## Mo<sub>8</sub>Zn in #139
PBEsol results
electronic density of states near the Fermi level (within about 0.2 eV): 0.782 states/eV per atom